[PBEsol on r²SCAN geometries] MoP (molybdenum phosphide) (P-6m2), cobalt substitutional on molybdenum (remark: not checked against measurements): solution energy of Co relative to bulk Co and bulk Mo = 1.53 eV